At the DFT-PBE level, AgPd2AuIn2 (P3m1) (+1.6% biaxial strain in the (11-20) plane) shows a density of states N(E) averaged over approximately EF ± 0.2 eV of 0.373 states/eV per atom.
According to RPBE, C14 TiFe₂ (-2.4% biaxial strain in the (0001) plane, other dimensions held) (remark: doubtful) has a calculated E_gap of 0.00 eV.